## polar orthorhombic (Pca21) HfO2 with Ca on 3.12% of the cation sites and compensating vacancies on 1.56% of the O sites, clamped to the polar phase's (001) plane at +2% biaxial strain, in its own lowest orientation, one quasi-random Hf31CaO63 cell
r2SCAN+rVV10 results
mean Bader charge of Ca: 1.58 e
mean Bader charge of Hf: 2.73 e
mean Bader charge of O: -1.37 e

## tetragonal (P42/nmc) ZrO2 with Ca on 3.12% of the cation sites and compensating vacancies on 1.56% of the O sites, clamped to the polar phase's (111) plane at 0% biaxial strain, in its own lowest orientation, one quasi-random Zr31CaO63 cell
r2SCAN+rVV10 results
mean Bader charge of Ca: 1.58 e
mean Bader charge of Zr: 2.69 e
mean Bader charge of O: -1.35 e

## polar orthorhombic (Pca21) Hf0.25Zr0.75O2 with Ca on 3.12% of the cation sites and compensating vacancies on 1.56% of the O sites, stress-free, one quasi-random Zr24Hf7CaO63 cell
r2SCAN+rVV10 results
mean Bader charge of Ca: 1.58 e
mean Bader charge of Zr: 2.69 e
mean Bader charge of Hf: 2.73 e
mean Bader charge of O: -1.35 e

## antipolar o-Hf0.5Zr0.5O2 (Pbca) with 3.12% Ca cation substitution compensated by 1.56% vacancies on the O sublattice, coherent with the (001) plane of the polar phase at 0% biaxial strain, in its own most stable orientation, one SQS supercell (Zr16Hf15CaO63)
r2SCAN+rVV10 results
mean Bader charge of Ca: 1.58 e
mean Bader charge of Hf: 2.73 e
mean Bader charge of Zr: 2.69 e
mean Bader charge of O: -1.36 e